Calculated properties

compound & symmetry & functional & result \\
\hline
manganese nickel platinum antimonide Mn2NiPtSb2 & R3m & DFT (r2SCAN) & electric field gradient Vzz at Pt 0.01 ×10²¹ V/m² \\
intermetallic Sr2CaPt2 & Immm & DFT (r2SCAN) & electric field gradient Vzz at Pt -17.1 ×10²¹ V/m²; asymmetry parameter of the electric field gradient at Pt 0.92 \\
Br2HgO2Sr2 & C2/m & DFT (r2SCAN) & electric field gradient Vzz at Hg -69.3 ×10²¹ V/m²; asymmetry parameter of the electric field gradient at Hg 0.13 \\
intermetallic Pt2TiAl & C2/m & DFT (r2SCAN) & electric field gradient Vzz at Pt 12.4 ×10²¹ V/m²; asymmetry parameter of the electric field gradient at Pt 0.63 \\
Y7Au2S2 & Imm2 & DFT (r2SCAN) & electric field gradient Vzz at Au -20.2 ×10²¹ V/m²; asymmetry parameter of the electric field gradient at Au 0.84; magnitude of the Au quadrupole coupling constant 267 MHz; highest ν_NQR(Au) 148 MHz \\
intermetallic Zr5Co2Au & I4/mcm & DFT (r2SCAN) & electric field gradient Vzz at Au 4.20 ×10²¹ V/m²; asymmetry parameter of the electric field gradient at Au 0.00 \\
intermetallic Y3Mg3PdAu2 & P-62m & DFT (r2SCAN) & electric field gradient Vzz at Au 15.7 ×10²¹ V/m²; asymmetry parameter of the electric field gradient at Au 0.00 \\
calcium gold phosphide Ca2AuP & R-3m & r2SCAN+rVV10 & electric field gradient Vzz at Au -5.10 ×10²¹ V/m²; asymmetry parameter of the electric field gradient at Au 0.00 \\
AgOsF6 & R-3 & DFT (r2SCAN) & electric field gradient Vzz at Os -0.88 ×10²¹ V/m²; asymmetry parameter of the electric field gradient at Os 0.09; magnitude of the Os quadrupole coupling constant 18.2 MHz; highest ν_NQR(Os) 9.12 MHz \\
LaIr2Sn2 & I4/mmm & DFT (r2SCAN) & electric field gradient Vzz at Ir -6.38 ×10²¹ V/m²; asymmetry parameter of the electric field gradient at Ir 0.00 \\
intermetallic Ni7IrZn4 & P-1 & DFT (r2SCAN) & electric field gradient Vzz at Ir 10.6 ×10²¹ V/m²; asymmetry parameter of the electric field gradient at Ir 0.30; magnitude of the Ir quadrupole coupling constant 208 MHz; highest ν_NQR(Ir) 106 MHz \\
yttrium platinum silicide Y2Pt2Si3 & Cmcm & DFT (r2SCAN) & electric field gradient Vzz at Pt -13.8 ×10²¹ V/m²; asymmetry parameter of the electric field gradient at Pt 0.12 \\
intermetallic Pt2TiIn & Pmmn & DFT (r2SCAN) & electric field gradient Vzz at Pt 1.32 ×10²¹ V/m²; asymmetry parameter of the electric field gradient at Pt 0.21 \\
Cl2NpRb2S2 & I4/mmm & r2SCAN+rVV10 & electric field gradient Vzz at Rb -2.26 ×10²¹ V/m²; asymmetry parameter of the electric field gradient at Rb 0.00; magnitude of the Rb quadrupole coupling constant 7.28 MHz; highest ν_NQR(Rb) 3.64 MHz; electric field gradient Vzz at S 1.05 ×10²¹ V/m²; asymmetry parameter of the electric field gradient at S 0.02 \\
gold titanium telluride Au3TiTe4 & P-43m & r2SCAN+rVV10 & electric field gradient Vzz at Au -8.69 ×10²¹ V/m²; asymmetry parameter of the electric field gradient at Au 0.00; magnitude of the Au quadrupole coupling constant 115 MHz; highest ν_NQR(Au) 57.5 MHz \\
copper iridium sulfide CuIrS4 & P2_1/c & DFT (r2SCAN) & electric field gradient Vzz at Ir -5.53 ×10²¹ V/m²; asymmetry parameter of the electric field gradient at Ir 0.85 \\
intermetallic ScPt & Pnma & DFT (r2SCAN) & electric field gradient Vzz at Pt -18.1 ×10²¹ V/m²; asymmetry parameter of the electric field gradient at Pt 0.40 \\
Fe3Ni4Pt & Pmma & DFT (r2SCAN) & electric field gradient Vzz at Pt -3.82 ×10²¹ V/m²; asymmetry parameter of the electric field gradient at Pt 0.21 \\
cesium mercury bromide Cs3HgBr5 & Pnma & r2SCAN+rVV10 & electric field gradient Vzz at Hg 9.05 ×10²¹ V/m²; asymmetry parameter of the electric field gradient at Hg 0.76; magnitude of the Hg quadrupole coupling constant 84.7 MHz; highest ν_NQR(Hg) 46.3 MHz \\
La5Pt5Au2 & C2/m & DFT (r2SCAN) & electric field gradient Vzz at Au 34.5 ×10²¹ V/m²; asymmetry parameter of the electric field gradient at Au 0.49; magnitude of the Au quadrupole coupling constant 456 MHz; highest ν_NQR(Au) 237 MHz \\
intermetallic ErAu3Al7 & R-3c & DFT (r2SCAN) & electric field gradient Vzz at Au -6.00 ×10²¹ V/m²; asymmetry parameter of the electric field gradient at Au 0.84; magnitude of the Au quadrupole coupling constant 79.4 MHz; highest ν_NQR(Au) 44.1 MHz \\
intermetallic Sc4Rh3Pt & R-3m & DFT (r2SCAN) & electric field gradient Vzz at Pt -0.08 ×10²¹ V/m²; asymmetry parameter of the electric field gradient at Pt 0.00 \\
intermetallic NiIrIn2 & P4/mmm & DFT (r2SCAN) & electric field gradient Vzz at Ir 5.61 ×10²¹ V/m²; asymmetry parameter of the electric field gradient at Ir 0.00 \\
intermetallic Sr6PdAu2 & Pnnm & DFT (r2SCAN) & electric field gradient Vzz at Au 4.75 ×10²¹ V/m²; asymmetry parameter of the electric field gradient at Au 0.39 \\